Compound & Space group & Theory & K$_0$ [GPa] \\
\hline
Mg$_2$AgInSe$_4$ & Cm, No. 8 & PET-OMAD-S (machine-learned potential) & 45 \\